| compound | space group | case | method | remark | result |
|---|---|---|---|---|---|
| SrCaPd6Ga | Cm | - | DFT (r2SCAN) | - | mean atomic volume 18.6 Å^3/atom |
| Cs$_{3}$F$_{2}$Cl | P$\bar{3}$m1 | (10$\bar{1}$0)-oriented surface, 7.6-Å-thick slab | PBEsol+D3(BJ) | - | calculated E$_{g}$ (direct) 4.518 eV |
| Ag2GeSSe2 | Cmc21 | (010) surface, 10.7 Å film | DFT (PBEsol) | - | surface energy per unit area 0.22 J m-2 |
| Mo2As3 | P21/m | (100) surface, 12.0 Å film | DFT (LDA) | doubtful: it includes the strain energy of another functional's geometry | surface energy per unit area 1.06 J m-2 |